Computed values

At the PW6B95-D3(BJ) on a saddle from the learned potential OrbMol-v2 level, the gas-phase protolysis IrF6 + CH3SH → Ir(CH3S)F5 + HF (remark: not checked against measurements; DFT didn't confirm this saddle; strong spin-orbit coupling is left out) shows a transition-state electronic energy relative to the separated reactants (quartet path, step 1 of 2) of -58.3 kJ/mol.
At the HSE06 hybrid DFT level, a defect pair of C replacing O and the O vacancy in m-hafnium(IV) oxide (O sites: CN = 4 to Hf, d_avg = 2.20 Å, and CN = 3 to Hf, d_avg = 2.08 Å, M = 0 μB (q = 0), 1 μB (q = -1)) shows an offset ΔQ of the potential energy curve minima for charge states 0 and -1 of 3.34 amu^½ Å and a maximum atomic displacement between charge states 0 and -1 of 0.16 angstrom.
According to r2SCAN-D4//ωB97X-D3(BJ), the vapor-phase conversion of MoBr4 into Mo(C2H5)Br4I via CH3CH2I oxidative addition (remark: the same calculation in ωB97M-V missed its lab check on transition metals' reaction enthalpies) has a ΔH_rxn at 298 K of 92.4 kJ/mol.
At the harmonic transition-state theory on optB88-vdW//rev-vdW-DF2 level, CH3OH* → CH2OH* + H* on Ru(0001) already carrying 5.9 × 10¹⁴ CH3/cm² (periodic surface cell of 1.02 square nanometres) (remark: the same calculation in rev-vdW-DF2 missed its lab check on clean surfaces' barriers) shows a log10 kf(200 °C) in s⁻¹ of 4.8, a log10 kf(300 °C) in s⁻¹ of 6.1, a log10 kf(400 °C) in s⁻¹ of 7.0 and a log10 of the reverse rate constant in s⁻¹ at 300 °C, per site at unit coverages of 4.1.
According to transition-state theory on rev-vdW-DF2//r2SCAN+rVV10, the etch step *Ni + *Br → NiBr(g) (the Ni is an adatom, and takes Br from the terrace) on Ni(111) with 1.2×10¹⁴ Br/cm² on its terrace (in-plane supercell area: 0.83 nm2) (remark: not checked against measurements; the products lie above the transition state) has a log10 of the rate constant for crossing the barrier (in s⁻¹) at 25 °C of 10.0, a log10 of the rate constant for crossing the barrier (in s⁻¹) at 250 °C of 11.2 and a log10 of the rate constant for crossing the barrier (in s⁻¹) at 600 °C of 11.9.
According to HSE06 hybrid DFT, Re on Zn's site in MgZnO2 (space group Pmc21) (an ordered alloy) (remark: a charge may not be stable) has a most positive stable charge of 4 e.
According to LAK on r2SCAN geometries, an O atom (bonded to 1 In and 2 Ga; 3.29 Å from the defect) at interstitial H (charge -1; as a hydroxyl; nearest metals Ga at 2.4 Å, In at 2.8 Å, Ga at 2.9 Å, Ga at 3.1 Å and Ga at 3.4 Å) in amorphous indium-gallium oxide (1:2 In:Ga) (remark: such values missed their lab check; a learned potential made the glass; metals trap two of the electrons, and in HSE06 such forms are almost never as stable as charge +1) has an oxygen-17 quadrupolar coupling C_Q of 4.87 MHz.
According to r2SCAN on r2SCAN+rVV10 geometries, an N atom (bonded to 2 C, and to Si of the surface) of intact adsorbed 1,2,4-triazole on amorphous SiO2 with 4.1 F per nm² (coverage 0.69 per nm²) (remark: one small patch, and a learned potential made the glass; the surface is metastable, as it has a lower form) has a net Bader charge of the nitrogen atom in the ground state of -1.39 e, a final-state Bader charge of N, including the core-hole charge of -1.21 e and a change in adsorbate Bader electron population from the ground state to the core-hole state (overestimates electron transfer) of 0.12.
According to r2SCAN+rVV10, a shorted capacitor of polar (Pca21) HfO2 (111) between Ru(0001) electrodes (6 cation planes thick, hcp Ru strained to fit the film, abrupt single-domain model, polarization counted from cubic fluorite, polarized from bottom to top, with one O vacancy just above cation plane 1 from the bottom (by its place in the cubic fluorite), on a site that is threefold in the bulk, one per 45 Å², neutral cell, planes counted from the interface that the polarization points away from) (remark: not checked against measurements; the vacancy moved to another sort of site, and these values are for that one) has a LDOS at EF (cation plane 1) of 0.13 per eV per cation, a LDOS at EF (cation plane 2) of 0.0070 per eV per cation, a LDOS at EF (cation plane 3) of 0.00032 per eV per cation, a LDOS at EF (cation plane 4) of 0.00035 per eV per cation, a LDOS at EF (cation plane 5) of 0.0065 per eV per cation and a LDOS at EF (cation plane 6) of 0.14 per eV per cation.
At the HSE06//r2SCAN+rVV10 level, the reaction Br(surface) + 1/2 F2(g) → F(surface) + 1/2 Br2(g) on Si(100)-(2×1) passivated with one Br per dimer atom, in which 3.4 Br/nm² have been swapped for F (in-plane supercell area: 1.18 nm2) (remark: r2SCAN+rVV10 missed its lab check on metals) shows a coverage-averaged reaction energy, 0 → this coverage of -2.57 eV.
According to LAK with a full core hole on r2SCAN geometries, an O atom (neighbours Ga at 1.80 Å (which has 4 O), Ga at 1.83 Å (4 O), Zn at 1.94 Å (4 O)) in amorphous In-Ga-Zn-O (In:Ga:Zn = 1:2:1) (undefected host, quenched structure no. 5, broadening width 1 eV, energies corrected to reproduce the experimental peak in ZnO) (remark: not checked against measurements; a learned potential made the glass) has a σ_peak (O K-edge absorption, 1st of 2 peaks) of 1.05 Mb and an O K-edge XANES peak height (absolute cross section, 2nd of 2 peaks) of 0.52 Mb.
At the LAK on r2SCAN geometries level, an O atom (bonded to 1 In and 2 Zn; 2.63 Å from the defect) at an O vacancy (charge +2; the missing O was bonded to 1 In and 2 Ga; nearest metals Ga at 2.4 Å, In at 2.5 Å, Ga at 2.5 Å, Zn at 2.9 Å and Zn at 3.3 Å) in amorphous In-Ga-Zn-O (In:Ga:Zn = 1:3:2) (remark: such values missed their lab check; a learned potential made the glass) shows an oxygen-17 quadrupolar coupling C_Q of 4.18 MHz.
According to r2SCAN meta-GGA, an O atom (neighbours Ga at 1.83 Å (which has 4 O), Zn at 2.06 Å (4 O), In at 2.07 Å (5 O); 3.84 Å from the defect) at an O vacancy holding one H (charge -1; as H on metal; the missing O was bonded to 3 In; nearest metals In at 1.9 Å, In at 2.2 Å, In at 2.2 Å, Zn at 3.5 Å and Zn at 3.5 Å) in amorphous In-Ga-Zn-O (In:Ga:Zn = 3:1:2) (remark: such values missed their lab check; a learned potential made the glass; it may ionize in a larger cell; metals trap two of the electrons, and in HSE06 such forms are almost never as stable as charge +1; includes a lasting rearrangement of the glass) has an oxygen-17 quadrupolar coupling C_Q of 4.15 MHz and an EFG asymmetry parameter η of 0.49.
According to HSE06 hybrid DFT, near-interfacial H_i defect in an a-Al2O3/a-SiO2 stack (on the a-SiO2 side, 0.7 Å from interface 1, bonds: 1 O at charge +1, 2 Al at charge -1) (remark: one site in one model; shallow levels aren't counted; its depth differs with its charge) has a stable charge state at the a-Al2O3 VBM of 1 e and an equilibrium defect charge in the n-type limit, EF = EC of amorphous Al2O3 of -1 e.
At the LDA + Landauer transport level, Co at the Σ9 (221)[1-10] symmetric tilt grain boundary in fcc Rh (substituting for Rh, 1.15 solute atoms per nm²) (remark: the same calculation in r2SCAN missed its lab check on pure metals' clean boundaries; what a magnetic solute adds depends strongly on the functional; may not be converged) shows an additional specific resistance due to the solute of -0.002 fΩ m², a Sharvin-corrected specific resistance of 0.404 fΩ m², a 1 − T̄ (T̄ = mean electron transmission probability) of 47.6 % and an area-normalised Landauer conductance, G/A of 1.177 ×10¹⁵ S/m².
According to PBEsol on HSE06 geometries, a defect pair of F replacing O and Sc replacing Zr in monoclinic zirconium(IV) oxide (charge +1, spin 1/2, on the O site with 3 Zr at a mean 2.09 Å, about C1 symmetry, nucleus: Zr with 7 O at 2.05 to 2.24 Å, 2.19 Å from the atom with the most spin) (remark: the isotropic part is numerically unsure by about 3 MHz; the isotropic part lacks core polarization) has an isotropic ⁹¹Zr HFCC of 7.24 MHz.
At the r2SCAN meta-GGA level, a 2D Al2Te3 monolayer of the α-In2Se3 structure type (in a form with both metals fourfold, on its own relaxed lattice) (remark: not checked against measurements) shows an energy relative to the polar form of 143.52 meV per 5-atom cell.
At the r2SCAN+rVV10 level, the reaction Ga(CF3COO)* + 2 F* → Ga vacancy + GaF2(CF3COO)(g) at a top Ga atom (originally bonded to 3 F and 2 O) on fluorinated (010)-oriented beta-phase Ga2O3, fluorine areal density 11.6×10¹⁴ cm⁻² (in-plane supercell area: 1.37 nm2) (remark: not checked against measurements; the surface is metastable, as it has a lower form) shows a desorption energy of the volatile etch product of 5.63 eV.
At the ωB97X-D3(BJ) level, gaseous BMe2(CH2SiMe3)⁺ (doublet, cation of: dimethyl(trimethylsilylmethyl)borane) shows a highest Hirshfeld spin population on one methyl ligand of 0.17 and a Hirshfeld spin population on the trimethylsilylmethyl ligand of 0.71.
At the RPBE ΔSCF on r2SCAN+rVV10 geometries level, an O atom (bonded to C and Ti) of intact adsorbed Ti(OMe)4 on bare Ir(111) (coverage 0.98 per nm²) (remark: its lab check passed, but had no case like this) shows an O 1s core-level binding energy relative to EF (calibrated against one experimental peak) of 530.87 eV.
At the r2SCAN+rVV10//rev-vdW-DF2 level, the reaction Si3H8* → SiH3SiH2SiH2* + H* on Si-terminated Mo3Si(110) precovered with 7.4 Br per nm² (1.35 nm² cell) (remark: the same calculation in rev-vdW-DF2 missed its lab check on clean surfaces' barriers; the layer rearranges into a higher form than its reference, and a lower one may exist; only an estimate, as no saddle converged) shows an Ea,rev (from separately adsorbed products) of 0.86 eV and an apparent activation energy relative to the gas-phase reactant of 0.70 eV.
At the PBEsol at r2SCAN's lattice level, O replacing As in B3 aluminium arsenide (charge +1, C3v symmetry, local vibrational mode: the 2nd highest of 5) (remark: the structure may be metastable in r2SCAN; may lie within the host's longitudinal optical band) shows a harmonic vibrational frequency (64-site supercell, single k-point) of 405 cm^-1.
According to HSE06 (partly with r2SCAN force constants) + T-matrix and Boltzmann transport, Li replacing Ga in IGZO (space group R3m) (ordered model, q = -2, n_def = 1×10²⁰ cm⁻³, without phonon-carrier scattering) (remark: the same calculation in r2SCAN missed its lab check on dopants that give free carriers; the defect's scattering is probably a little low; the real, disordered material conducts heat much less well) has an average phonon-defect scattering rate at 0.5 THz of 0.042 ns⁻¹.
At the r2SCAN meta-GGA level, Mo substituting for Al at the Σ9 (221)[1-10] symmetric tilt grain boundary in CsCl-type NiAl (4.06 solute atoms per nm²) (remark: a lower structure may exist) shows a minimum Mo-Ni internuclear distance of 2.46 angstrom, a minimum Mo-Al internuclear distance of 2.67 angstrom, a q_Bader(Mo solute) of 0.17 e and a Δδn (normal expansion, relative to clean GB) of -0.07 angstrom.